| crystal | space group | system | theory | result |
|---|---|---|---|---|
| AgCoF5 | C2/c | (010) surface, ending in half a plane of Ag2Co2 over 2 F | r2SCAN+U | average surface energy 0.67 J m⁻²; onset of empty surface states below the bulk CB edge 0.59 eV; mean direction-averaged surface stress (tensile positive) 0.1 N/m |
| AgAu2Ga2MgY3 | Amm2 | (010)-oriented surface, Ga termination above Au and, on the other side, YMgAg termination above Ga | DFT (r2SCAN) | average surface energy 1.36 J m⁻²; mean direction-averaged surface stress (tensile positive) 1.0 N/m |
| λ-Fe2W | - | (0001)-oriented surface, W termination above Fe and, on the other side, 3 Fe termination above W | DFT (r2SCAN) | average surface energy 2.96 J m⁻²; mean direction-averaged surface stress (tensile positive) 2.7 N/m |
| C12H10N2O4SZn | C2/c | (001) surface, ending in H over C and, on the other side, ending in O over O and ZnS | r2SCAN+rVV10 | average surface energy 0.41 J m⁻²; mean direction-averaged surface stress (tensile positive) -0.3 N/m |
| Magnéli phase trivanadium pentoxide | P2/c | (001)-oriented surface, a half-occupied layer of O termination above 2 O and 2 V and, on the other side, a half-occupied layer of O termination above 2 O, 2 V, 2 O, 2 V, 2 O, 2 V, 2 O, 2 O, 2 O, 2 V and 2 O | r2SCAN+U | average surface energy 1.23 J m⁻²; mean direction-averaged surface stress (tensile positive) 0.0 N/m |
| double perovskite CuO6OsSr2 | - | (001)-oriented surface, CuOsO4 termination above O and, on the other side, O termination above 2 Sr | DFT (r2SCAN) | average surface energy 1.03 J m⁻²; mean direction-averaged surface stress (tensile positive) 1.3 N/m |
| CrCuS4Sn | Imma | (001)-oriented surface, 2 S termination above 2 Sn and, on the other side, Cu termination above Cr2S4 | DFT (r2SCAN) | average surface energy 0.64 J m⁻²; energy of filled surface states above the top of the valence band 0.38 eV; mean direction-averaged surface stress (tensile positive) 0.6 N/m |
| Cu7O12Y | Im-3 | (211)-oriented surface, O termination above YCu (out of YCu3), O, O and O and, on the other side, O termination above 2 Cu (out of YCu3) and O | DFT (r2SCAN) | average surface energy 1.40 J m⁻²; mean direction-averaged surface stress (tensile positive) 0.7 N/m |
| CaRh2P2 | I4/mmm | (001) surface, ending in Ca over P and, on the other side, ending in P over 2 Rh | DFT (r2SCAN) | average surface energy 0.99 J m⁻²; mean direction-averaged surface stress (tensile positive) 1.8 N/m |
| Ag2In2Se3Te | C2 | (110)-oriented surface, Ag termination above Se and, on the other side, Se termination above In | r2SCAN+rVV10 | average surface energy 0.46 J m⁻²; mean direction-averaged surface stress (tensile positive) 0.0 N/m |
| weberite-type Ag2F7GaNi | - | (011)-oriented surface, F (out of 3 F) termination above F, 2 F, AgNi2Ga, 2 F, F, 3 F and F and, on the other side, 2 F (out of 3 F) termination above F | r2SCAN+U | average surface energy 0.54 J m⁻²; onset of empty surface states below the bulk CB edge 0.12 eV; mean direction-averaged surface stress (tensile positive) 1.3 N/m |
| Nb8Ru | I4/mmm | (110)-oriented surface, Nb2Ru termination above 3 Nb and, on the other side, 3 Nb termination above 3 Nb | DFT (r2SCAN) | average surface energy 2.34 J m⁻²; mean direction-averaged surface stress (tensile positive) 3.2 N/m |